Formula, Space group, System, Functional, Result
Ti3Se4, P63/m, "Br substituting for Se (4-fold site), 1 in 16", PBEsol, electronic DOS in a window of about ±0.4 eV centered on the Fermi energy 0.584 states/eV per atom
ordered Sr₁.₅Ca₂.₅NiS₆, R32, -, HSE06, theoretical density 3.304 g cm⁻³; mean nearest-neighbor separation 2.531 Å; lattice constant a 11.15 Å; c 13.51 Å; mean Ca–neighbor distance (6 nearest neighbors) 2.868 Å; mean Sr–neighbor distance (6 nearest neighbors) 2.979 Å